[hybrid DFT (HSE06)] MnS2 (Pa-3), spins ferromagnetic: highest spin moment of any atom = 1.128 μ_B [experiment: MnS2 (pyrite, Pa-3): ordered moment 5 μB (for Mn)]